First-principles data

Within LDA, SnV2O6 (P-31m, #162) (spin-unpolarized) (remark: doubtful: it includes the strain energy of another functional's geometry) is found to have a ΔE with respect to the FM-initialized state of -5.19 meV per V atom.
Within vdW-DF-cx, VK2Br6 (Fm-3m, #225) (AFM stacking of FM (001) layers) (remark: doubtful: it includes the strain energy of another functional's geometry) is found to have a ΔE with respect to the FM-initialized state of 28.99 meV per V atom.